MgSc2Se (11-20) surface in R-3m, slab thickness = 3.6 Å
functional: vdW-DF2
remark: doubtful: it includes the strain energy of another functional's geometry
surface energy σ: 0.76 J m-2

Cd6SSe4Te (100) surface in C2, slab thickness = 19.4 Å
functional: r2SCAN
surface energy σ: 0.36 J m-2

In3Te (110) surface in Pnma, slab thickness = 8.8 Å
functional: LDA
remark: doubtful: it includes the strain energy of another functional's geometry
surface energy σ: 0.40 J m-2

ordered Rb0.5Li0.5Br (001) surface in P4/nmm, slab thickness = 9.6 Å
functional: r2SCAN
surface energy σ: 0.11 J m-2

ordered Sr0.8Ca0.2O (001) surface in I4/m, slab thickness = 5.1 Å
functional: HSE06
surface energy σ: 0.53 J m-2

rhombohedral CaC6 (10-10) surface, slab thickness = 6.2 Å
functional: HSEsol
remark: doubtful: it includes the strain energy of another functional's geometry
surface energy σ: 2.87 J m-2

layered perovskite Sr2RuO4 (001) surface, slab thickness = 6.3 Å
functional: LDA
surface energy σ: 0.90 J m-2

ordered Ga0.2Al0.8P0.2As0.8 (100) surface in Imm2, slab thickness = 4.0 Å
functional: HSE06
surface energy σ: 0.65 J m-2